Mo2C(010) [Pbcn]/AlInAs2(100) [P-4m2] [zincblende (110)] stack / r²SCAN+rVV10 (remark: this method failed a lab check: work of separation) / interfacial work of separation: 2.37 J/m²
NbAs(001) [I41md]/C(0001) [P63/mmc] stack / r²SCAN+rVV10 (remark: the work of separation and contact potential missed their lab checks) / interfacial work of separation: 0.38 J/m² / closest atomic contact across the interface: 3.44 Å / work function difference (NbAs minus C): 0.17 eV
YP(100) [Fm-3m]/SiC2N4(100) [Pn-3m] stack / r²SCAN+rVV10 (remark: this method failed a lab check: work of separation) / interfacial work of separation: 0.46 J/m²
P4/mmm NbIr(100) on Fd-3m ZnGa2O4(100) / r²SCAN+rVV10 (remark: this method failed a lab check: work of separation) / interfacial work of separation: 3.01 J/m²
Li2Se(111) [Fm-3m]/PdSe(110) [P42/mbc] stack / r²SCAN+rVV10 / interfacial work of separation: 0.25 J/m² / interfacial dipole: -1.21 eV
Cmcm TiSi2(010) on Pnma Sr3SiO(010) / r²SCAN+rVV10 (remark: this method failed a lab check: work of separation) / interfacial work of separation: 1.20 J/m²
TaAs(101) [I41md]/Y3Al5O12(110) [Ia-3d] stack / r²SCAN+rVV10 (remark: this method failed a lab check: work of separation) / interfacial work of separation: 1.73 J/m²
P-3m1 ZrTe2(0001) on I41md NbAs(001) / r²SCAN+rVV10 (remark: the work of separation and contact potential missed their lab checks) / interfacial work of separation: 0.42 J/m² / closest atomic contact across the interface: 3.50 Å / work function difference (ZrTe2 minus NbAs): 0.52 eV
Mg2NF(001) [I41/amd]/CaPtO3(010) [Cmcm] stack / r²SCAN+rVV10 / interfacial work of separation: 1.09 J/m² / closest atomic contact across the interface: 2.07 Å / interfacial dipole: 2.45 eV
Pd3S(110) [Cmcm]/CuNbO3(110) [C2/m] stack / r²SCAN+rVV10 (remark: this method failed a lab check: work of separation) / interfacial work of separation: 0.89 J/m²
Cu2CdGeTe4(110) [I-42m]/Pb2ZrTiO6(100) [I4mm] [perovskite (110)] stack / r²SCAN+rVV10 / interfacial work of separation: 0.46 J/m² / interfacial dipole: 1.80 eV
Fd-3m C(110) on P63mc AlN(11-20) / r²SCAN+rVV10 / interfacial work of separation: 2.03 J/m² / interfacial dipole: 1.94 eV
I41md NbP(001) on Fm-3m ThSe(100) / r²SCAN+rVV10 (remark: the work of separation and contact potential missed their lab checks) / interfacial work of separation: 1.54 J/m² / work function difference (NbP minus ThSe): 1.87 eV
Ba2ZrS4(001) [I4/mmm]/Cu3TaSe4(100) [P-43m] stack / r²SCAN+rVV10 / interfacial work of separation: 0.54 J/m² / interfacial dipole: -1.40 eV
TiN(001)/Ta2B(101) (CuAl2 type) interface / r²SCAN+rVV10 / interfacial work of separation: 3.47 J/m² / work of adhesion (lesser of the work of separation and twice the metal surface energy): 3.04 J/m² / contact angle: 0 degrees
NiS(11-20) [R3m]/MgGeAs2(110) [I-42d] stack / r²SCAN+rVV10 (remark: this method failed a lab check: work of separation) / interfacial work of separation: 1.27 J/m²
Cu3TaS4(100) [P-43m]/ZnAl2Se4(001) [I-4] stack / r²SCAN+rVV10 / interfacial work of separation: 0.68 J/m² / interfacial dipole: -0.95 eV
LaSeF(0001) [P63/mmc]/SrSiO3(10-1) [C2/c] stack / r²SCAN+rVV10 / interfacial work of separation: 0.96 J/m² / closest atomic contact across the interface: 2.26 Å / interfacial dipole: 1.03 eV
Ti2AlN(0001) [P63/mmc]/B4C(010) [Cm] stack / r²SCAN+rVV10 (remark: this method failed a lab check: work of separation) / interfacial work of separation: 4.39 J/m²
C(111) [Fd-3m]/Ga2O3(0001) [R-3c] stack / r²SCAN+rVV10 / interfacial work of separation: 0.60 J/m² / closest atomic contact across the interface: 2.50 Å
Pm-3m Fe4N(100) on I41md TaP(001) / r²SCAN+rVV10 (remark: the work of separation and contact potential missed their lab checks) / interfacial work of separation: 3.88 J/m² / closest atomic contact across the interface: 2.22 Å / work function difference (Fe4N minus TaP): 0.04 eV
YCo5(0001) [P6/mmm]/SiO2(101) [I-42d] stack / r²SCAN+rVV10 (remark: this method failed a lab check: work of separation) / interfacial work of separation: 1.79 J/m²
Ag(001) on AlPO4(10−12) (berlinite structure) / r²SCAN+rVV10 (remark: this method failed a lab check: a work of adhesion's change between two substrates) / interfacial work of separation: 0.41 J/m² / work of adhesion (lesser of the work of separation and twice the metal surface energy): 0.41 J/m² / contact angle: 133 degrees
I41md NbP(001) on P63/mmc Co(10-11) / r²SCAN+rVV10 (remark: the work of separation and contact potential missed their lab checks) / interfacial work of separation: 3.69 J/m² / closest atomic contact across the interface: 2.19 Å / work function difference (NbP minus Co): -0.20 eV